Computed values

| Crystal | System | Method | Shortest Cr-B distance [Å] | Deformation energy of the sheet [eV] |
|---|---|---|---|---|
| free-standing h-BN monolayer with one hexagonal ring removed and its 6 rim atoms each terminated with one H, plus one Cr adatom | transition state for permeation through the layer | r²SCAN+rVV10 | 2.47 | 1.33 |